Ti(cyclo[CCHCHCHCH]) adsorbed on Si/Ti-terminated Ti5Si3(0001) by rev-vdW-DF2 (remark: the program warned about an electronic state) -> shortest adsorbate-surface Ti-Ti bond length 2.60 angstrom, d_min(Ti–Si), adsorbate Ti to surface Si 2.61 angstrom, d_min(C–Si), adsorbate C to surface Si 2.08 angstrom, d_min(C–Ti), adsorbate C to surface Ti 2.35 angstrom, largest Ti-C bond length inside the adsorbate 2.38 angstrom, maximum C-C bond length within the adsorbate 1.47 angstrom